Computed values

Task: estimate the LDA (VWN) result for Fe2 Nd1 Si2 (space group #139).
Answer: mean density of states in a window of roughly ±0.2 eV centred on EF 2.691 states/eV per atom, spin polarization near the Fermi level 79.39 % and highest spin magnetic moment among all atomic sites 3.082 μB

Task: estimate the r²SCAN result for Al1 Ge1 Mn2 (space group #107) (uniaxial strain ∥ [110]: +2%) (remark: doubtful: the average over energy may be far from the value at the Fermi level itself, and can even change the other way).
Answer: mean density of states in a window of roughly ±0.2 eV centred on EF 0.604 states/eV per atom